Within DFT (r2SCAN), a substitutionally disordered alloy of NiFe₀.₇₅Pt₀.₂₅ (#123) is found to have a mixing energy of -29.2 meV/atom, an interaction parameter of -0.312 eV per shared site, a net spin moment of 1.53 μB/atom, a density of 10.56 g/cm³ and a volume above Vegard's law of 1.0 %.

Within r2SCAN+rVV10, a random alloy of Ga0.933Ru0.067Sb (F-43m) is found to have a mixing energy of 14.5 meV/atom, an interaction parameter of 0.465 eV per shared site, a net spin moment of 0.00 μB/atom, a density of 5.70 g/cm³ and a volume above Vegard's law of 0.1 %.

Within DFT (r2SCAN), a substitutionally disordered alloy of LaAl₀.₈₇₅Cu₀.₁₂₅O₃ (#167) is found to have a mixing energy of 11.5 meV/atom, an interaction parameter of 0.526 eV per shared site, a net spin moment of 0.00 μB/atom, a density of 6.60 g/cm³ and a volume above Vegard's law of 0.2 %.

Within DFT (r2SCAN), a substitutionally disordered alloy of Zn₀.₇₆₇Mn₀.₂₃₃Ni (#221) (remark: The cell didn't keep the structure that is given, since it was strained by 9%, so its values are those of a distorted form) is found to have a mixing energy of 12.0 meV/atom, an interaction parameter of 0.134 eV per shared site, a net spin moment of 0.54 μB/atom, a density of 8.62 g/cm³ and a volume above Vegard's law of 1.1 %.

Within r2SCAN+rVV10, a random alloy of Sb1.75Y0.25S3 (Pnma) is found to have a mixing energy of 10.3 meV/atom, an interaction parameter of 0.236 eV per shared site, a density of 4.52 g/cm³ and a volume above Vegard's law of 0.2 %.

A substitutionally disordered alloy of Ca₀.₅Ni₀.₅Nb₂O₆ (#60) was studied in r2SCAN+U, where its mixing energy equals 19.3 meV/atom, its interaction parameter equals 0.696 eV per shared site, its net spin moment equals 0.11 μB/atom, its density equals 5.10 g/cm³ and its volume above Vegard's law equals 0.8 %.

Within DFT (r2SCAN), a substitutionally disordered alloy of In₁.₃Lu₀.₇Si₂O₇ (#12) is found to have a mixing energy of 3.5 meV/atom, an interaction parameter of 0.085 eV per shared site, a density of 5.45 g/cm³ and a volume above Vegard's law of 0.0 %.

A substitutionally disordered alloy of Ca₀.₂₅₇Pb₀.₇₄₃Te (#225) was studied in r2SCAN+rVV10, where its mixing energy equals 10.7 meV/atom, its interaction parameter equals 0.113 eV per shared site, its density equals 7.18 g/cm³ and its volume above Vegard's law equals 0.4 %.

Within DFT (r2SCAN), a substitutionally disordered alloy of Sr₁.₅Ba₀.₅CuO₃ (#71) is found to have a mixing energy of 13.8 meV/atom, an interaction parameter of 0.220 eV per shared site, a net spin moment of 0.00 μB/atom, a density of 5.70 g/cm³ and a volume above Vegard's law of 0.2 %.

Within r2SCAN+rVV10, a substitutionally disordered alloy of In₀.₇₆₇Ge₀.₂₃₃Te (#225) is found to have a mixing energy of 5.9 meV/atom, an interaction parameter of 0.066 eV per shared site, a density of 6.68 g/cm³ and a volume above Vegard's law of 0.2 %.

A random alloy of Sc0.875Bi0.125VO4 (I41/amd) was studied in DFT (r2SCAN), where its mixing energy equals 9.0 meV/atom, its interaction parameter equals 0.496 eV per shared site, its density equals 4.15 g/cm³ and its volume above Vegard's law equals 0.1 %.

Within DFT (r2SCAN), a substitutionally disordered alloy of V₃Si₀.₂₅Sn₀.₇₅ (#223) is found to have a mixing energy of 23.1 meV/atom, an interaction parameter of 0.492 eV per shared site, a net spin moment of 0.00 μB/atom, a density of 6.94 g/cm³ and a volume above Vegard's law of -1.2 %.